Within DFT-r2SCAN, ordered Hg0.5Zn0.5O(11-20) in R-3m (film thickness 8.0 Å) is found to have a surface energy of 0.54 J/m².
Within DFT-r2SCAN, TiHfN(11-20) in P3m1 (film thickness 15.5 Å) is found to have a surface energy of 2.36 J/m².
The (100) surface of TiNi2Si2 in P4/nmm (7.1 Å film) was studied in vdW-DF3-opt1 (remark: doubtful: it includes the strain energy of another functional's geometry), where its surface energy equals 2.19 J/m².
Within BEEF-vdW, NiTa8(110) in I4/mmm (film thickness 13.5 Å) (remark: doubtful: it includes the strain energy of another functional's geometry) is found to have a surface energy of 2.73 J/m².
Nb3B2(101) in P4/mbm (film thickness 5.8 Å) was studied in DFT-HSE06 (remark: doubtful: it includes the strain energy of another functional's geometry), where its surface energy equals 3.66 J/m².
HoH2O2Cl(010) in P2_1/m (film thickness 3.6 Å) was studied in DFT-PBEsol, where its surface energy equals 0.32 J/m².
double perovskite La2LiSbO6(010) (film thickness 5.7 Å) was studied in optPBE-vdW (remark: doubtful: it includes the strain energy of another functional's geometry), where its surface energy equals 1.28 J/m².
Within DFT-PBEsol, Al3AuRu2(110) in P4/mmm (film thickness 6.5 Å) is found to have a surface energy of 1.94 J/m².
ZrKTe2(11-20) in R3m (film thickness 8.1 Å) was studied in DFT-r2SCAN, where its surface energy equals 0.35 J/m².
Within DFT-r2SCAN, SrGeN2(110) in I-42d (film thickness 8.0 Å) is found to have a surface energy of 1.16 J/m².
Rb2HOBr(010) in P2_1/m (film thickness 8.8 Å) was studied in DFT-PBEsol, where its surface energy equals 0.22 J/m².
Within DFT-HSE06, the (100) surface of TaNi7As2 in I4/mmm (5.5 Å film) (remark: doubtful: it includes the strain energy of another functional's geometry) is found to have a surface energy of 1.70 J/m².
Within PET-OMat-S (machine-learned potential), the (11-20) surface of V3AgS6 in R-3 (5.5 Å film) (remark: doubtful: the cells may differ in a second way, such as a distortion that only some of them made, so their differences needn't come from the stated change) is found to have a surface energy of 0.26 J/m².
The (101) surface of SnGeSe4 in P-42c (10.1 Å film) was studied in DFT-HSE06, where its surface energy equals 0.16 J/m².
Within WC, Sr2NH(10-10) in R-3m (film thickness 5.4 Å) (remark: doubtful: it includes the strain energy of another functional's geometry) is found to have a surface energy of 0.88 J/m².
PdMgSrSi2(100) in I-4m2 (film thickness 8.5 Å) was studied in DFT-PBEsol, where its surface energy equals 1.13 J/m².
Within DFT-r2SCAN, the (110) surface of La2PtN2 in I4/mmm (10.5 Å film) is found to have a surface energy of 0.83 J/m².
ordered Sn0.4Ge0.6Te(010) in Cm (film thickness 4.3 Å) was studied in PET-MAD-S 1.6 (machine-learned potential), where its surface energy equals 0.20 J/m².
Co6ZrSi6(10-11) in P6/mmm (film thickness 11.0 Å) was studied in DFT-PBEsol, where its surface energy equals 2.32 J/m².
AlCu2(001) in I4_1/amd (film thickness 11.1 Å) was studied in DFT-r2SCAN, where its surface energy equals 1.58 J/m².
Within r2SCAN-L, NiFeTi4(100) in Cmmm (film thickness 8.4 Å) (remark: doubtful: it includes the strain energy of another functional's geometry) is found to have a surface energy of 1.95 J/m².
Within vdW-DF2, the (100) surface of YMnSiN in P4/nmm (5.4 Å film) (remark: doubtful: it includes the strain energy of another functional's geometry) is found to have a surface energy of 1.61 J/m².
Within DFT-PBEsol, the (100) surface of ScZr2Fe in Pnma (9.4 Å film) is found to have a surface energy of 1.86 J/m².
NiPt3(11-20) in R-3m (film thickness 8.2 Å) was studied in SevenNet-l3i5 (machine-learned potential), where its surface energy equals 1.66 J/m².
AlCuCr(101) in P4/nmm (film thickness 8.3 Å) was studied in MS-PBEl (remark: doubtful: it includes the strain energy of another functional's geometry), where its surface energy equals 2.30 J/m².
Co4Fe(0001) in R-3m (film thickness 4.0 Å) was studied in optB88-vdW (remark: doubtful: it includes the strain energy of another functional's geometry), where its surface energy equals 3.03 J/m².
Cu2DySi2(100) in I4/mmm (film thickness 3.9 Å) was studied in DFT-r2SCAN (remark: doubtful: the cell isn't fully relaxed), where its surface energy equals 1.58 J/m².
Ag4Au3Mg2(001) in C2/m (film thickness 8.1 Å) was studied in DFT-PBEsol, where its surface energy equals 1.29 J/m².
SnPb3S4(010) in P2_1/m (film thickness 4.1 Å) was studied in DFT-PBEsol, where its surface energy equals 0.24 J/m².
Within MEAM (force field), Pt5Fe(110) in P4/mmm (film thickness 5.8 Å) is found to have a surface energy of 2.41 J/m².
Within vdW-DF2, the (100) surface of HfMoGe in Pnma (7.0 Å film) (remark: doubtful: it includes the strain energy of another functional's geometry) is found to have a surface energy of 2.31 J/m².
Ga2CuAsSe2(010) in Cmc2_1 (film thickness 10.3 Å) was studied in DFT-PBEsol, where its surface energy equals 0.35 J/m².